First-principles data

Within r2SCAN+rVV10, non-polar orthorhombic (Pbcn) HfO2 with Eu on 6.25% of the cation sites and compensating vacancies on 1.56% of the O sites (stress-free, one quasi-random Hf30Eu2O63 cell) is found to have a Eu effective coordination number of 5.7, a d_mean(Eu), bond length of 2.292 angstrom, a Hf effective coordination number of 5.7, a d_mean(Hf), bond length of 2.079 angstrom, an O effective coordination number of 2.9 and a d_mean(O), bond length of 2.085 angstrom. polar orthorhombic (Pca21) Hf0.5Zr0.5O2 with Eu on 12.5% of the cation sites and compensating vacancies on 3.12% of the O sites (0 GPa, Hf14Zr14Eu4O62 quasirandom supercell, single configuration) was studied in r2SCAN+rVV10, where its Eu effective coordination number equals 6.8, its d_mean(Eu), bond length equals 2.331 angstrom, its Hf effective coordination number equals 6.5, its d_mean(Hf), bond length equals 2.123 angstrom, its Zr effective coordination number equals 6.5 and its d_mean(Zr), bond length equals 2.143 angstrom.